First-principles data

G0W0@r²SCAN gives MgIn5S8 (magnesium indium sulfide) (F-43m) a reduction in band dispersion at E_F by G₀W₀ corrections to r²SCAN of -9 %, an occupied band width W_occ (G0W0 starting from r²SCAN) of 1.57 eV and a quasiparticle renormalization factor Z at E_F from G₀W₀ on top of r²SCAN of 0.668. G0W0@r²SCAN gives Sr2ZrNb4O9 (P4/mmm) a reduction in band dispersion at E_F by G₀W₀ corrections to r²SCAN of -4 %, an occupied band width W_occ (G0W0 starting from r²SCAN) of 9.03 eV and a quasiparticle renormalization factor Z at E_F from G₀W₀ on top of r²SCAN of 0.646. G0W0@r²SCAN predicts that Nb3SeS3 (P63/m) has a reduction in band dispersion at E_F by G₀W₀ corrections to r²SCAN of -1 %, an occupied band width W_occ (G0W0 starting from r²SCAN) of 7.41 eV and a quasiparticle renormalization factor Z at E_F from G₀W₀ on top of r²SCAN of 0.669. G0W0@r²SCAN predicts that RbBa2Bi2O7 (I4mm) has a reduction in band dispersion at E_F by G₀W₀ corrections to r²SCAN of -8 %, an occupied band width W_occ (G0W0 starting from r²SCAN) of 6.93 eV and a quasiparticle renormalization factor Z at E_F from G₀W₀ on top of r²SCAN of 0.634.